DFT results

Formula & Space group & System & Method & Remark & Result \\
\hline
HfCo4Zn & F-43m & - & HSE03 & - & mean density of states in a window of roughly ±0.4 eV centred on E$_F$ 0.446 states/eV per atom; spin polarisation near the Fermi level -14.00 %; largest local magnetic moment (spin contribution) 1.955 μ_B \\
In$_2$SbAs & P4/nmm, tetragonal & superlattice period 2 + 2 & r2SCAN meta-GGA & - & density 6.883 g cm⁻³; nearest-neighbor distance averaged over all atoms 2.831 angstrom; lattice constant a 4.181 angstrom; c lattice constant 11.77 angstrom; mean nearest-neighbour (NN) distance of arsenic for a coordination number of 6 2.903 angstrom; mean nearest-neighbour (NN) distance of antimony for a coordination number of 6 3.003 angstrom \\
VMoSe$_2$Te$_2$ & P3m1, trigonal & - & PBEsol+DMFT & - & largest long-lived d-shell local moment in the paramagnetic state 0.720 μ_B; largest unscreened (instantaneous) d-shell local moment 1.964 μ_B; quasiparticle mass enhancement 1.669 \\
Au8CuAgIn2 & Pmmm & 1 + 1 superlattice & WC & doubtful: it includes the strain energy of another functional's geometry & E$_{form}$ -0.08 eV/atom \\
SnPtSSe3 & Cm & - & HSE06+D3(BJ) & - & calculated energy band gap 1.19 eV \\
CsAuCl$_4$ (caesium tetrachloroaurate) & C2/c, monoclinic & - & r2SCAN meta-GGA & - & calculated energy band gap 2.18 eV \\
NdGa$_2$Sb & P4/mmm, tetragonal & - & DFT (PBEsol) & - & mean density of states in a window of roughly ±0.4 eV centred on E$_F$ 1.702 states/eV per atom; spin polarisation near the Fermi level 72.94 %; largest local magnetic moment (spin contribution) 3.026 μ_B \\
CaMgSbI & - & isolated sheet, bilayer, 180° twist, I on top of Ca & rVV10 & - & interlayer binding energy of the bilayer 0.235 J m⁻² \\